Calculated properties

Calculations on the gas-phase dissociation TiCl2(NMe2)2 → TiCl2(NMe2) + NMe2 with r²SCAN-D4//ωB97X-D3(BJ) (remark: not checked against measurements) yield an energy required to break the bond at T = 0 K of 3.19 eV.
With r²SCAN with semicore states, we obtain for an In atom (bonded to 4 O at 2.07 to 2.13 Å) in amorphous InZnO_x (In/Zn = 5/1) (melt-quench model no. 2, without defects) (remark: such values missed their lab check, which had only other elements; a learned potential made the glass) a quadrupole coupling constant C_Q of ¹¹⁵In of 133 MHz.
Calculations on Sc-Ta co-doped m-ZrO$_2$ (P21/c), 12.5 cat% Sc and 12.5 cat% Ta (fully relaxed, single Zr$_{24}$Sc$_4$Ta$_4$O$_{64}$ SQS) with DFT (PBEsol) (remark: not checked against measurements) yield an energy above the polar orthorhombic phase (Pca2_1) of -54.5 meV per formula unit.
With ωB97X-D3(BJ), we obtain for the transition state of the gas-phase reaction Si(CH3)3(N(CH3)2) + Si(CH3)(OSiH3)3 → Si(CH3)4 + Si(OSiH3)3(N(CH3)2) (singlet path; second reactant: a molecular model of a methyl; surface modeled: a low-k organosilicate) an absolute value of the imaginary frequency of 232 cm-1 and a Hirshfeld fragment charge (first reactant) of 0.14 e.
With optB88-vdW//rev-vdW-DF2, we obtain for RhCp(CO)2 adsorbed on Rh(111) precovered with 5.7 CO per nm² (1.57 nm² cell) (remark: the same calculation in rev-vdW-DF2 missed its lab check on clean surfaces) an adsorption energy (negative values indicate binding) of -3.47 eV.
With DFT-LDA, we obtain for 3R-stacked bilayer MoSe$_2$ (AbA BcB) (compressive normal stress of 8 GPa across the layers, letters run bottom to top, capital letters denote anions) (remark: not checked against measurements) a spacing of the atomic planes bounding the van der Waals gap of 2.577 Å, a ΔV (top vacuum − bottom vacuum) of -140.5 mV, an interlayer C-mode frequency (rigid-layer approximation) of 36.8 cm-1, a rigid-layer breathing mode frequency of 61.9 cm-1, a ΔE$_{VB}$ at K (two highest valence bands) of 173 meV and an average electrostatic potential at the top-layer atoms relative to the bottom-layer atoms of -132.4 mV.
With r2SCAN meta-GGA, we obtain for V_O in a-In$_2$O$_3$ (site average, E$_F$ at the conduction-band edge, referenced to ½O$_2$) (remark: a learned potential made the glass; not checked against measurements) a charged-state formation energy (q = +2) of 1.85 eV.
With PBE0-D3(BJ)/SMD//B3LYP-D4, we obtain for the aqueous cleavage of the Si-Si bond of SiH2(OH)-SiH2CH3 (a cluster model of carbon-doped silicon) by F⁻ (explicit solvation by 3 further H2O, 1 mol dm⁻³ etchant, by an associative mechanism) (remark: this method missed its lab check; the change with temperature is unreliable) a log10 k (Eyring, per bond, k in s⁻¹, 80 °C, 1 M etchant) of -1.6.
With optB88-vdW//r²SCAN+rVV10, we obtain for the reaction O-[C3H9Si]* + Hf(MeCp)2Me2 → O-Hf(MeCp)2Me* + [C3H9Si]Me (Hf(MeCp)2Me2 = dimethylbis(methylcyclopentadienyl)hafnium) at a full inhibitor layer of (dimethylamino)trimethylsilane (bound by SiMe3(NMe2) + H* → SiC3H9* + C2H7N; 2.8 per nm²), less one molecule per cell, on a-SiO$_2$ with a surface OH coverage of 4.1 per nm² (1.45 nm² periodic slab model) (remark: not checked against measurements; one patch of a glass that a learned potential made; the slab has a lower form) an E(adsorbed products) − E(separated reactants) of -1.64 eV and an energy of the separated products relative to the separated reactants of -0.96 eV.
Calculations on an O vacancy with added H near the interface of amorphous Al2O3 on bixbyite In2O3(001) (1.2 Å into the amorphous Al2O3 from interface 1) with r2SCAN meta-GGA (remark: one site in one model; the passivant doesn't stay bonded at the defect; its depth differs with its charge; this method missed its lab check) yield an O–H interatomic distance, q = +3 of 0.974 Å, a harmonic wavenumber of the O-H stretching vibration for charge state +3 of 3570 cm-1, an anharmonic O–H stretch-mode frequency at charge state +3 of 3344 cm-1, a harmonic O–D stretching frequency, charge state +3 of 2599 cm-1 and an anharmonic O-D stretch wavenumber at charge state +3 of 2479 cm-1.
With r2SCAN meta-GGA, we obtain for a Zn atom (bonded to 4 O; 3.15 Å from the defect) at interstitial H (charge -1; as a hydroxyl; nearest metals Ga at 2.4 Å, Zn at 2.5 Å, Zn at 2.6 Å, In at 2.7 Å and In at 2.8 Å) in amorphous InGaZnO$_4$ cooled from the melt at 3 K/ps (remark: not checked against measurements; a learned potential made the glass; metals trap two of the electrons, and in HSE06 such forms are almost never as stable as charge +1; includes a lasting rearrangement of the glass; without the cell's charged background, about 0.2 eV higher per unit of positive charge; with the core hole its sign may differ) a Zn 1s binding energy shift in the initial-state approximation, relative to the Zn mean in the pristine film of 0.14 eV and an initial-state Zn 1s core-level binding energy shift relative to the same atom in the defect-free structure of 0.06 eV.
Calculations on RuAl (CsCl prototype) with Ru replaced by Cl at the Σ5 [001](210) STGB (0.84 solute atoms/nm²) with LAK + Landauer transport (remark: the same calculation in r2SCAN missed its lab check on pure metals' clean boundaries; may not be converged) yield an excess specific resistance relative to the clean boundary of 0.28 fΩ m², a resistance-area product of 2.23 fΩ m², a mean probability of electron backscattering at the interface of 74.8 % and a Landauer–Büttiker conductance per unit area of 0.3351 ×10¹⁵ S/m².
With B3LYP-D4/C-PCM with no outer waters, we obtain for the aqueous [Cu(HO$_2$)$_3$(H$_2$O)]⁻ ion (square planar, doublet, ligand bound by 3 O, protonated at O ×3; ligand, in any protonation state: peroxide) a length of the shortest bond between Cu and the ligand's O of 1.945 Å, a longest bond length from Cu to the ligand's O of 1.952 Å and a Cu–O(water) bond distance of 2.055 Å.
Calculations on w-GaN:Gd with Gd at 41.7% of cation sites (fully relaxed, single Ga$_{28}$Gd$_{20}$N$_{48}$ SQS) with r²SCAN+rVV10 (remark: not checked against measurements) yield an a of 3.466 Å and a cell length c of 5.400 Å.
Calculations on the reaction Mo((CH3)3CN)2N* → Mo((CH3)3CN)N* + (CH3)3CN* on Mo/N-terminated β-Mo2N(001) with rev-vdW-DF2 (remark: the saddle has no imaginary mode on a rigid slab; the program warned about an electronic state) yield a Mo-N bond length in the transition state (breaking bond) of 2.76 Å, a net adsorbate charge at the transition state from Bader analysis of -1.70 e and a ΔZPE‡ (forward) of -0.04 eV.
Calculations on gaseous Te(OH) (name: hydroxotellurium) with binary-encounter-Bethe (BEB) theory on Hartree-Fock orbitals with an ωB97M-V threshold (remark: not checked against measurements) yield a total EI cross section (10 eV) of 0.360 Å², a total EI cross section (12 eV) of 1.09 Å², a total EI cross section (15 eV) of 2.06 Å², a total EI cross section (20 eV) of 3.53 Å², a total EI cross section (30 eV) of 5.39 Å² and a total EI cross section (50 eV) of 6.61 Å².
With HSE06 (relaxed in HSE06), we obtain for fluorine incorporated in place of oxygen in an amorphous In-Ga-O network (In-to-Ga ratio of 1 to 1) (Fermi level at the conduction band edge, reference states ½F$_2$ and ½O$_2$, oxygen site with original nearest neighbors Ga (2.02 Å) and In (2.09, 2.17, 2.33 Å)) (remark: a learned potential made the glass; not checked against measurements; one site in one model; the ion has left its site, so it's more like an interstitial near a neutral vacancy) a charged-state formation energy (q = -1) of -0.01 eV.
With r2SCAN meta-GGA, we obtain for interstitial Mo in GaAl7N8 (Cm) (an ordered alloy) (remark: the spin is unsure; a lower state may be missing) a local magnetic moment on the Mo atom in charge state +3, within its PAW sphere of 2.15 Bohr magnetons, a local magnetic moment on the Mo atom in charge state +2, within its PAW sphere of 1.45 Bohr magnetons, a local magnetic moment on the Mo atom in charge state +1, within its PAW sphere of 0.74 Bohr magnetons and a local magnetic moment on the Mo atom in charge state -1, within its PAW sphere of 0.13 Bohr magnetons.
Calculations on the elementary step CH$_3$NC* + * → CH$_2$NC* + H* on Ir(111) with RPBE//rev-vdW-DF2 (remark: not checked against measurements) yield a reaction energy at infinite separation of the adsorbed species of 0.46 eV.
With transition-state theory on RPBE, we obtain for a single Mo adatom on Ru_1ML/Mo(110) (pseudomorphic) (remark: not checked against measurements; the added element's arrangement is assumed; the prefactor is assumed, and may be tenfold off) an adatom-surface atom exchange rate per path at 25 °C of 200 s⁻¹, an adatom-surface atom exchange rate per path at 100 °C of 32000 s⁻¹, an adatom-surface atom exchange rate per path at 250 °C of 1.1e+07 s⁻¹ and an adatom-surface atom exchange rate per path at 400 °C of 3.1e+08 s⁻¹.
With HSE06 hybrid DFT, we obtain for an adatom of H on free-standing monolayer MoS2 (2H) under 2% biaxial tension a thermodynamically stable charge state with the Fermi level at mid-gap of 1 e, an upper limit of the stable charge-state range of 1 e and a most negative stable charge state of 0.00 e.
With DD-PBE0 on HSE06 geometries, we obtain for a complex of H in an interstitial position and a Ga vacancy in GaAs (charge -1, spin 1/2, about Cs symmetry, nucleus: As with 4 Ga at 2.45 to 2.47 Å, 4.14 Å from the atom with the most spin, mean of 2 alike) (remark: probably depends on the cell's size; rough, as it's sensitive to the k-mesh) a C$_Q$(⁷⁵As) of -5.20 MHz.
With r²SCAN-D4//PBE0-D3(BJ), we obtain for the gas-phase reaction GaMe2F → GaMeF + Me (remark: not checked against measurements) a bond dissociation enthalpy (BDE) at 298 K of 289.9 kJ mol⁻¹.
Calculations on the etch step (*C)3SiH + HF(g) → (*C)3SiF + H2(g) (HF replacing H) on 4H-SiC(0001) slab whose top-layer Si atoms are each capped with a single H (lateral cell size: 0.98 nm²) with HSE06-D3(BJ)//r²SCAN+rVV10 (remark: on the hexagonally stacked one of this polytype's two terraces) yield a computed electronic band gap of the thin slab prior to the step, with surface states included of 3.44 eV, a highest occupied level of the slab relative to the vacuum level before reaction of -6.51 eV, a lowest unoccupied level of the slab relative to the vacuum level before reaction of -3.07 eV, a computed transition-state bandgap of the thin slab with surface states of 3.41 eV, a computed electronic gap of the thin product slab (surface states included, no gas-phase products present) of 3.42 eV and a highest occupied eigenvalue of the reacted slab, referenced to the vacuum level, with no gas-phase products present of -6.71 eV.